First-principles data

Formula  Symmetry  System  Method  Remark  Formation enthalpy [eV/atom]
Al3CuGe2Y3  P-62m  -  r2SCAN  doubtful: it includes the strain energy of another functional's geometry  -0.7
ordered SrMg0.5Zn0.5  R3m  -  LDA  doubtful: it includes the strain energy of another functional's geometry  0.0
ordered Zr0.5Ti0.5AsTe0.75Se0.25  C2  -  PBEsol  -  -0.9
ordered Mg0.25Zn0.75WO4  C2  -  r2SCAN  -  -2.3
Ba4AuPSeS  Pm  -  PBEsol  -  -1.4
Au4Ge4LaNp  Cmmm  -  r2SCAN-L  doubtful: it includes the strain energy of another functional's geometry  -0.2
BaCoO5Ru  C2/c  -  PBEsol  doubtful  -1.5
MoPt  Pmma  -  PBEsol  -  -0.4
Hg2ZnTe3  I-4m2  -  r2SCAN  -  -0.3
As3Ba  C2/m  -  PBEsol  -  -0.6
Co5Fe7Ni2  P4/mmm  -  HSE06  -  -0.4
PdCu4  I4/m  -  rMS-RPBEl  doubtful: it includes the strain energy of another functional's geometry  -0.1
SeTe2  R3m  atomically thin sheet, 1 layer  vdW-DF-C09  -  0.2
CuGe2LaRh  I-4m2  -  PBEsol  -  -0.7
KNaPuCl6  Cm  -  PET-OMat-S (machine-learned potential)  -  -2.0
HfPt2S6  R-3  atomically thin sheet, 1 layer  PET-OMAD-S+D3(BJ) (machine-learned potential)  -  -0.7